Computed values

WTiC2 (P3m1) by PET-OMat-S (machine-learned potential) → volume 11.8 Å^3/atom
AgScSe2 (P4/mmm) by PBE → volume 21.5 Å^3/atom